DFT results

[PBE+D3(BJ)] tetragonal CuSnO2 (P4/nmm, no. 129) (remark: without LO-TO splitting): maximum zone-center phonon frequency (no LO-TO splitting) = 545 1/cm